Task: estimate the ωB97M-V without VV10//ωB97X-D3(BJ) result for gaseous SnF4 (name: tin tetrafluoride) (remark: not checked against measurements).
Answer: mean static electronic polarizability 4.96 Å³

Q: What does r²SCAN with HSE06 band edges give for a fluorine-on-phosphorus substitution (F(P)) in zincblende BP?
A: The zero phonon line (electron capture at charge +1) is 1.12 eV, the relaxation energy (electron capture at charge +1) is 0.08 eV and the emission width at 300 K (electron capture at charge +1) is 0.15 eV.

Q: What does ωB97X-D3(BJ) give for the TS structure for the gas-phase reaction between HfI4 and Si(OH)(NH2)3 forming Hf(OSi(NH2)3)I3 with loss of HI (singlet path; second reactant: a molecular model of a silanol on nitride; surface modeled: silicon nitride) (remark: another of the model's groups binds in the highest saddle, which may lie too low)?
A: The magnitude of the imaginary frequency is 587 cm-1, the Hf-N distance (additional bond between the two reactants) is 2.37 Å, the Hf-N Mayer bond order (additional bond between the two reactants) is 0.47 and the total Hirshfeld charge on the first reactant's atoms is -0.08 e.

Q: What does HSE06 ΔSCF on r²SCAN geometries give for an O atom (neighbours Ga at 1.82 Å (which has 4 O), Ga at 1.91 Å (5 O), In at 2.15 Å (6 O)) in amorphous In-Ga oxide (In:Ga = 3:1) (defect-free, quenched sample 4) (remark: not checked against measurements; a learned potential made the glass)?
A: The core-level O 1s binding-energy shift (relative to its element's mean in the defect-free film) is -0.33 eV.